DFT results

Crystal  Symmetry  System  Theory  Ionization potential (IP) [eV]
S$_4$SnZr  P2/m  two-dimensional structure, 3 layers  r2SCANh  7.24
CdSeTeZn (11$\bar{2}$0) surface  R3m  15.3 Å film  DFT-PBE  5.42
zinc-blende CdO (110) surface  -  3.5 Å film  DFT-HSE06  6.52
Ga$_2$O$_3$  -  slab cut parallel to the (100) plane, about 12 Å thick, with Al for the outermost Ga  HSE06@PBE  8.09